zinc germanium dinitride [P3m1, trigonal] was studied in PET-OMat-S (machine-learned potential), where its heat of formation equals -0.1 eV per atom.
Within PET-MAD-S 1.6 (machine-learned potential), ordered Ba<sub>0.5</sub>Sr<sub>0.5</sub>FCl [Imma, orthorhombic] (+0.5% uniaxial strain along [010]) is found to have a total energy per atom referenced to zero strain of 0.091 meV/atom and a σ (uniaxial, tension positive) of 0.267 GPa.